Compound; Space group; Theory; Remark; ω_max(Γ) [cm-1]
Janus SnSSe; -; MACE-MPA-0+D3(BJ) (machine-learned potential); without LO-TO splitting; 305
orthorhombic SnGe2Se2Te; Immm, orthorhombic; MACE-MPA-0 (machine-learned potential); without LO-TO splitting; 148